At the r2SCAN with semicore states level, an O atom (bonded to 2 In and 1 Zn at 2.00 to 2.10 Å) in amorphous InGaZnO_x (In/Ga/Zn molar ratio 2/1/2) (defect-free, quenched sample 1) (remark: such values missed their lab check; a learned potential made the glass) shows an oxygen-17 quadrupolar coupling C_Q of -3.13 MHz.

At the transition-state theory on ωB97M-V//r2SCAN+rVV10 level, the reaction O-H* + SiMe2(C2H4CF3)(NMe2) → O-SiMe2(C2H4CF3)* + HNMe2 (SiMe2(C2H4CF3)(NMe2) = (dimethylamino)dimethyl(3,3,3-trifluoropropyl)silane) on amorphous SiO2 with 4.1 OH per 100 Å² of surface (1.45 nm² cell, gas at 10 Pa) (remark: r2SCAN+rVV10 missed its lab check on sticking probabilities; one patch of a glass that a learned potential made; the saddle may be that of another motion; the slab has a lower form) shows a lg(r_net / s⁻¹) per site, competing pathways excluded, T = 150 °C of 2.2, a lg(r_net / s⁻¹) per site, competing pathways excluded, T = 250 °C of 1.0, a lg(r_net / s⁻¹) per site, competing pathways excluded, T = 350 °C of 0.2 and a lg(r_net / s⁻¹) per site, competing pathways excluded, T = 450 °C of -0.3.

At the HSE06 (partly with r2SCAN force constants) + T-matrix and Boltzmann transport level, Ca on Si's site in beta-Si3N4 in P63/m (charge -2, no free-carrier scattering, 1e20 defects/cm³, 300 K, relaxation-time approximation) (remark: the same calculation in r2SCAN missed its lab check on dopants that give free carriers; the defect's scattering is probably a little low; this method makes the pure crystal's conductivity far too high) shows a cut-off frequency below which phonon modes account for 50% of the lattice heat conduction of 3.2 THz and a cutoff phonon mean free path for 50% accumulation of κ_lat of 120 nm.

At the transition-state theory on PBE0-D3(BJ) level, the gas-phase reaction P(vinyl)3 → PH(vinyl)2 + C2H2 (remark: not checked against measurements) shows a log10 k∞ (s⁻¹) at 200 °C of -18.0, a log10 k∞ (s⁻¹) at 300 °C of -12.5 and a log10 k∞ (s⁻¹) at 400 °C of -8.7.

At the transition-state theory on HSE06-D3(BJ)//r2SCAN+rVV10 level, the ligand transfer F* + SiCl4 → Cl* + SiFCl3, which hands Cl to a top Ga atom (originally bonded to 5 F) on GaF3(01-12) at its fivefold site (2.01 nm² cell) (remark: r2SCAN+rVV10 missed its lab check on barriers) shows a log10 of the rate per empty site in s⁻¹ for gas-phase reactant at 1 Torr crossing the barrier at 150 °C of 2.7, a log10 of the rate per empty site in s⁻¹ for gas-phase reactant at 1 Torr crossing the barrier at 250 °C of 2.3, a log10 of the rate per empty site in s⁻¹ for gas-phase reactant at 1 Torr crossing the barrier at 350 °C of 2.0, a log10 of the first-order rate constant in s⁻¹ for reaction of the adsorbed reactant at 150 °C of 7.5, a log10 of the first-order rate constant in s⁻¹ for reaction of the adsorbed reactant at 250 °C of 8.3 and a log10 of the first-order rate constant in s⁻¹ for reaction of the adsorbed reactant at 350 °C of 8.8.

At the rev-vdW-DF2 with HSE06 band edges level, a Gd dopant on a Zr site in ordered Hf0.5Zr0.5O2 in P-1 (an ordered alloy, with the pure elements as reservoirs) (remark: the guest's 4f shell is frozen; not checked against measurements) shows an E_form (E_F at midgap) of 1.22 eV and a most stable charge state with the Fermi level at midgap of -1 e.

At the LDA level, rock-salt MgO with 4 Be for Mg in 16 formula units (one quasi-random cell, (111) film clamped to the lattice of NbN, space group P1) (remark: not checked against measurements; the rock-salt cell is probably only metastable; the rock-salt cell is far from its ideal form; for one orientation of the dopants) shows a deformation energy vs. the unstressed lattice of 55.8 meV per formula unit, a ½(σ_11 + σ_22) in the film plane (positive when tensile) of -0.3 GPa and an ε_biaxial (positive in tension) of 5.70 %.

According to r2SCAN-D4//ωB97X-D3(BJ), the gas-phase ion-pair formation e⁻ + Rh(acac)(chd) → Rh(chd)⁺ + acac⁻ + e⁻ (acac: acetylacetonato, chd: 1,3-cyclohexadiene) (remark: not checked against measurements) has a 0 K thermochemical limit for the reaction of 7.72 eV.

At the PBEsol level, wurtzite Al0.75Sc0.25N with Mg on 6.25% of the cation sites and compensating vacancies on 2.08% of the N sites (stress-free, one quasi-random Al33Sc12Mg3N47 cell) shows a clamped static relative permittivity perpendicular to the c axis of 9.77 and a static relative permittivity ε_r along c at constant strain of 13.81.

According to CCSD(T)//ωB97X-D3(BJ), gaseous SnFI (name: fluoroiodotin) (remark: not checked against measurements; probably a little low, as the bonds to iodine come out too short) has an electron affinity at the fixed neutral geometry of 1.31 eV and a vertical detachment energy of the anion of 1.61 eV.

According to r2SCAN+rVV10, the reaction [C4H9O3P]H* + MoO2Cl2 → [C4H9O3P]MoO2Cl* + HCl at a full inhibitor layer of butylphosphonic acid (bound by BuPO3H2 → PC4H10O3* + ½ H2; 5.9 per nm²), less one molecule per cell, on bare Mo(110) (1.54 nm² cell) (remark: not checked against measurements; from a constrained structure, not a true saddle; the reference layer relaxed to a lower form) has a transition-state level, with the zero of energy at the separated reactants of 0.96 eV.

According to r2SCAN-D4//rev-vdW-DF2, solid Ti2(OiPr)4Cl4 (molecular crystal, space group P21/c, 2 formula units per primitive cell) (remark: the same calculation in rev-vdW-DF2 missed its lab check on differences between like compounds; melting and decomposition are ignored; this method overstates metal-organics' vapor pressures, on average over tenfold; a very soft mode may overstate the entropy and pressure) has a decimal logarithm of the saturated vapour pressure in Pa at -25 °C of -0.8, a decimal logarithm of the saturated vapour pressure in Pa at 25 °C of 2.6, a decimal logarithm of the saturated vapour pressure in Pa at 75 °C of 5.1 and a solid–vapour equilibrium temperature at 1 Torr of 290 K.

At the ωB97M-V//ωB97X-D3(BJ) level, the gas-phase dissociative ionization e⁻ + Al(MeCp)Me2 → Al(MeCp)Me⁺ + CH3 + 2 e⁻ (remark: not checked against measurements) shows a 0 K thermochemical limit for the reaction of 8.21 eV.

At the ωB97X-D3(BJ) level, gaseous LuH (name: lutetium monohydride) shows a zero-point energy correction of 0.094 eV and a harmonic vibrational wavenumber of 1523 cm-1.

According to PBE0-D3(BJ)//ωB97X-D3(BJ), the MoOI2 + O⁻ channel of DEA to gaseous MoO2I2 (remark: not checked against measurements) has a 0 K thermochemical limit for the reaction of 4.43 eV.

According to scalar-relativistic r2SCAN, a free pair of neutral chlorine and xenon atoms (lowest electronic state found) has an energy of the highest occupied orbital at an internuclear distance of 1.2 Å of -1.33 eV, an energy of the highest occupied orbital at an internuclear distance of 1.3 Å of -2.27 eV, an energy of the highest occupied orbital at an internuclear distance of 1.4 Å of -2.24 eV, an energy of the highest occupied orbital at an internuclear distance of 1.5 Å of -2.21 eV, an energy of the highest occupied orbital at an internuclear distance of 1.6 Å of -2.16 eV and an energy of the highest occupied orbital at an internuclear distance of 1.8 Å of -2.67 eV.

At the HSE06 level, V_O in amorphous In-Zn-O (In:Zn = 1:2 at. ratio) (mean over 5 sites with 1 In + 3 Zn around the O site, Fermi level at the conduction band minimum, against ½O2) (remark: a learned potential made the glass; not checked against measurements; some of its traps are shallow in r2SCAN, and may ionise in a larger cell) shows a charged-state formation energy (q = 0) of 2.97 eV.

At the PBEsol + defect scattering theory level, P on Si's site in RhSi in Pnma (remark: not checked against measurements; only the initial slope, as a whole at.% may add far less; may not be converged with the cell's size) shows an average residual resistivity per at.% over crystal directions, dilute limit of 21.1 μΩ cm per at.%.

According to HSE06 on r2SCAN+rVV10 geometries, t-HfO2 (space group P42/nmc) with 6.25% Si placed in adjacent cation planes in turn, the planes perpendicular to b of the polar phase (stress-free, Hf30Si2O64 cell) (remark: the same calculation in r2SCAN+rVV10 missed its lab check) has an energy referenced to the polar Pca21 structure of -32.5 meV per formula unit.

According to r2SCAN+rVV10//rev-vdW-DF2, Al(CH2CHCH2)(C2H5)2 adsorbed on Al/Ir-terminated IrAl(110) (remark: the same calculation in rev-vdW-DF2 missed its lab check) has an E_ads (negative if bound) of -3.39 eV and a formation energy E_f with respect to solid aluminum and gaseous CH4 and H2 of 3.40 eV.

According to r2SCAN on HSE06 geometries, the Ge-vacancy pair (Ge_Ga–v_Ga) in beta-Ga2O3 in C2/m (charge -1, spin 1/2, on the Ga site with 4 O at a mean 1.84 Å and the Ga site with 4 O at a mean 1.84 Å, about Cs symmetry, nucleus: Ga with 6 O at 1.91 to 2.05 Å, 2.05 Å from the atom with the most spin, mean of 2 alike) (remark: this charge is never the stable one) has a ⁶⁹Ga quadrupole coupling constant of 11.1 MHz and a site spin magnetisation (Voronoi-cell integration) of -0.006 electrons.

At the r2SCAN+rVV10//rev-vdW-DF2 level, Ta(NH2)Cp(CO)3 adsorbed on N-terminated ε-TaN(10-11) (remark: the same calculation in rev-vdW-DF2 missed its lab check) shows a reaction energy of formation from solid tantalum and the gases CH4, H2O, NH3 and H2 of 6.65 eV.

At the PBEsol level, polar orthorhombic ZrO2 with Ce substituting for 25% of the cations (stress-free, one quasi-random Zr24Ce8O64 cell, single domain, axis 1 the long one and 3 along the polarization as counted from fluorite) (remark: not checked against measurements; the polar phase is strongly distorted) shows a piezoelectric coefficient e31 of 2.11 C m⁻², a piezoelectric coefficient e32 of 0.23 C m⁻², a piezoelectric coefficient e15 of 0.22 C m⁻² and a piezoelectric coefficient e24 of 1.01 C m⁻².

At the PBEsol level, a Fe interstitial defect in 4H-SiC (4H polytype, charge -2) (remark: from a small supercell, whose images affect the defect strongly) shows an on-site IFC of Fe (softest axis) of 21.7 eV/Å², an intermediate principal value of the onsite force-constant tensor Φ_ii of the iron atom of 21.7 eV/Å² and an on-site force constant of Fe along the stiffest direction of 22.5 eV/Å².